- orthorhombic NiAl$_{3}$ (Cmmm), Pd$_{Ni}$ defect, doped with 12.5% palladium: DFT-PBEsol unit cell dimension a 5.219 Å, lattice constant b 7.567 Å, lattice constant c 2.843 Å, average of the 12 shortest interatomic distances from the doping site 2.753 Å, relative change in mean atomic volume 0.993 %
- (100) orthorhombic Mo$_{2}$Re surface (Fmmm), 7.8 Å thick film: vdW-DF-cx surface energy per unit area 3.84 J/m^2
- (100) tetragonal ordered In$_{0.8}$Ga$_{0.2}$Bi surface (I-4m2), 4.8 Å thick film: WC ionisation energy 4.32 eV
- orthorhombic Mn$_{2}$Fe$_{3}$Ni$_{7}$ (Fmmm), Ag$_{Ni}$ defect (next to 4 Fe, 4 Mn and 4 Ni), doped with 14.3% silver: DFT (r2SCAN) unit cell dimension a 5.253 Å, lattice constant b 6.953 Å, lattice constant c 15.93 Å, average of the 12 shortest interatomic distances from the doping site 2.645 Å, relative change in mean atomic volume 5.429 %